Task: estimate the r²SCAN result for BiPt3Se5 [P31c].
Answer: calculated VBM–CBM gap 0.00 eV

Task: estimate the r²SCAN result for GaIn4Ni3 [R-3m, rhombohedral].
Answer: D_calc 8.39 g cm⁻³, energy above the convex hull of competing phases 24 meV/atom, cohesive energy (E_coh) 3.53 eV/atom and electronic DOS g(EF) 0.34 per eV per atom

Q: What does r²SCAN give for ZrH [P42/m, tetragonal]?
A: The D_calc is 6.14 g cm⁻³, the energy above the convex hull of competing phases is 65 meV/atom, the cohesive energy (E_coh) is 4.43 eV/atom and the electronic DOS g(EF) is 0.29 per eV per atom.

Task: estimate the r2SCAN+rVV10 result for NbI3 [C2/m, monoclinic].
Answer: D_calc 5.36 g cm⁻³ and energy above the convex hull of competing phases 38 meV/atom